r²SCAN predicts that A15 V3Ir has a formation enthalpy of -0.57 eV/atom.